DFT results

At the DFT (PBEsol) level, Ag substituting for vanadium in B2 MnV (1 in 16) shows a DOS near E$_F$ (about ±0.4 eV) of 0.650 states/eV per atom.